Calculated properties

HSE06 hybrid DFT run on ordered Au2Sn0.5Si0.25Ge0.25Sb in C2/m finished: energy of formation = 0.07 eV per atom